Computed values

formula	symmetry	functional	result
ordered Sr0.75Ca0.25TiO3	Pm	HSE06	calculated electronic band gap 3.65 eV
ordered CuAlTe0.5Se1.5	C2	r2SCANh	volume 23.0 Å³/atom